Si(100)-(2×1), with one H on each dimer atom versus amorphous SiO2 with 4.1 OH per nm², initial uptake of tricarbonyl(trimethylenemethane)ruthenium after the inhibitor (dimethylamino)trimethylsilane (100 Pa; a layer with a one-molecule gap in each cell wherever it stays), precursor at 10 Pa
functional: transition-state theory on ωB97M-V//r²SCAN+rVV10 (no better than guessing on published processes)
remark: r2SCAN+rVV10 missed its lab check on sticking probabilities; first steps on ideal surfaces, not a film's selectivity; one patch of a glass that a learned potential made; the reference surface relaxed to a lower form; the slab has a lower form; this approach missed its lab check on selectivity; uptake on H-terminated Si is rough; uptake on SiO2 is rough
log10 of the uptake rate on H-terminated Si over that on SiO2 (150 °C): -0.2
log10 of the uptake rate on H-terminated Si over that on SiO2 (250 °C): 1.3